{"compound": "GaAlNaKTe4", "space_group": "#23", "method": "DFT-PBE", "orientationally averaged effective hole mass (harmonic average) [mₑ]": 0.568}
{"compound": "Mg6P3BrCl2", "space_group": "R32", "method": "GLLB-SC", "orientationally averaged effective hole mass (harmonic average) [mₑ]": 0.795}
{"compound": "hexagonal GaS", "system": "ultrathin sheet, number of layers: 2", "method": "PBE+D3(BJ)", "remark": "doubtful", "orientationally averaged effective hole mass (harmonic average) [mₑ]": 4.345}
{"compound": "ZnMgK2F6", "space_group": "#225", "method": "DFT-PBEsol", "remark": "doubtful", "orientationally averaged effective hole mass (harmonic average) [mₑ]": 4.566}
{"compound": "In3ScO6", "space_group": "#146", "method": "DFT-PBE", "remark": "doubtful", "orientationally averaged effective hole mass (harmonic average) [mₑ]": 2.052}
{"compound": "In2TeSe", "space_group": "#160", "system": "ultrathin sheet, 1-layer", "method": "PBE+D3(BJ)", "orientationally averaged effective hole mass (harmonic average) [mₑ]": 0.222}
{"compound": "Pb4TlCs3Br12", "space_group": "#6", "method": "AM05", "orientationally averaged effective hole mass (harmonic average) [mₑ]": 2.857}
{"compound": "Sc2AsPO8", "space_group": "I-4m2", "method": "DFT-PBE", "remark": "doubtful", "orientationally averaged effective hole mass (harmonic average) [mₑ]": 3.574}
{"compound": "AlGaIn2O6", "space_group": "#8", "method": "DFT-PBE", "remark": "doubtful", "orientationally averaged effective hole mass (harmonic average) [mₑ]": 0.715}
{"compound": "Ge2SnN4", "space_group": "#6", "method": "DFT-PBEsol", "remark": "doubtful", "orientationally averaged effective hole mass (harmonic average) [mₑ]": 3.117}
{"compound": "ZrHfSc3YO10", "space_group": "#8", "method": "DFT-PBE", "orientationally averaged effective hole mass (harmonic average) [mₑ]": 1.740, "ΔE_mix vs. Amm2 Y4HfZrO10 and Amm2 Sc4HfZrO10 [meV atom⁻¹]": 14.35}
{"compound": "MgZn2Si3N6", "space_group": "P31m", "method": "WC", "remark": "doubtful", "orientationally averaged effective hole mass (harmonic average) [mₑ]": 0.743}
{"compound": "Cd4STe3", "space_group": "#25", "method": "PBEsol+D3", "orientationally averaged effective hole mass (harmonic average) [mₑ]": 0.142}
{"compound": "Al3Ga3As5P", "space_group": "#8", "method": "PBE+D3(BJ)", "orientationally averaged effective hole mass (harmonic average) [mₑ]": 0.181}
{"compound": "MgCd2Te3", "space_group": "Cm", "method": "PBE+D3(BJ)", "orientationally averaged effective hole mass (harmonic average) [mₑ]": 0.207}
{"compound": "PbAs2Se2Te2", "space_group": "#166", "system": "ultrathin sheet, 1-layer", "method": "rVV10", "orientationally averaged effective hole mass (harmonic average) [mₑ]": 0.209}
{"compound": "alpha-SnSe", "space_group": "Pnma", "system": "sheet, 4 layers", "method": "rev-vdW-DF2", "orientationally averaged effective hole mass (harmonic average) [mₑ]": 0.273}
{"compound": "K4Se5S", "space_group": "#8", "method": "PBE+D4", "orientationally averaged effective hole mass (harmonic average) [mₑ]": 1.673}
{"compound": "Cu2ScInW4O16", "space_group": "C2", "method": "DFT-PBEsol", "orientationally averaged effective hole mass (harmonic average) [mₑ]": 1.955, "ΔE_mix vs. C2/c CuInW2O8 and C2/c CuScW2O8 [meV atom⁻¹]": 0.567}
{"compound": "Ge2SnSiO8", "space_group": "#71", "method": "MS2", "orientationally averaged effective hole mass (harmonic average) [mₑ]": 1.357}
{"compound": "NaAg2Cu3Cl6", "space_group": "P31m", "method": "PBE+D4", "orientationally averaged effective hole mass (harmonic average) [mₑ]": 0.929}
{"compound": "GaAlInN3", "space_group": "#8", "method": "DFT-PBE", "orientationally averaged effective hole mass (harmonic average) [mₑ]": 0.476, "ΔE_mix vs. Cm InAl2N3 and Cm InGa2N3 [meV atom⁻¹]": 0.812}
{"compound": "AlGaInAs3", "space_group": "#44", "method": "DFT-PBE", "remark": "doubtful: the gap is so narrow that the bands may be inverted", "orientationally averaged effective hole mass (harmonic average) [mₑ]": 0.059}
{"compound": "TiHfPbCaO6", "space_group": "#6", "method": "mBJ", "remark": "doubtful", "orientationally averaged effective hole mass (harmonic average) [mₑ]": 3.089}